DFT results

Formula  Symmetry  System  Method  Remark  Result
hafnium germanate  P-4m2, no. 115  -  PBEsol  doubtful  harmonic mean of the directional hole effective masses 1.704 mₑ
Pb2ZrSnO6  P4/mmm, no. 123  at p = 4 GPa  PBEsol  doubtful  harmonic mean of the directional hole effective masses 1.562 mₑ
Sc3InN4  C2/m, no. 12  -  r2SCAN  -  harmonic mean of the directional hole effective masses 0.666 mₑ
baddeleyite-type NbNO  P21/c, no. 14  (001) plane strained biaxially by +3%  r2SCAN+rVV10  doubtful  harmonic mean of the directional hole effective masses 1.177 mₑ
SrMgS2  R-3m, no. 166  -  PBEsol  -  harmonic mean of the directional hole effective masses 0.454 mₑ; G_VRH 36.23 GPa; Young's modulus E in the Hill approximation 91.39 GPa; c11 106.2 GPa; c12 42.28 GPa
GaAlS3  Cc  +0.75% biaxial strain in the (001) plane  PBE  -  harmonic mean of the directional hole effective masses 1.474 mₑ
PbTiO2S  P4mm, no. 99  -  PBE  -  harmonic mean of the directional hole effective masses 0.518 mₑ
Ge2SiN4  Imma, no. 74  (001) plane strained biaxially by -2%  PBE  -  harmonic mean of the directional hole effective masses 0.946 mₑ; mean biaxial stress (tension positive) -9.177 GPa